DFT results

At the PBEsol on r2SCAN+rVV10 geometries level, rs-MgO (16-f.u. supercell, 2 Mg replaced with Be) (lowest arrangement found, stress-free, space group Cc, pseudocubic axes a ≤ b ≤ c) (remark: not checked against measurements) shows an avg. O Born effective charge (BEC, aa component) of -1.97 e, a mean Born effective charge Z*$_{bb}$ of O of -1.97 e and an average Born effective charge of O along the c axis of -1.95 e.